Calculated properties

[r2SCAN+rVV10] Tl3Mg2USe6 (C2/m, No. 12): formation enthalpy = -1.1 eV atom⁻¹
[r2SCAN] Mg5Zr (C2/m, No. 12): formation enthalpy = 0.0 eV atom⁻¹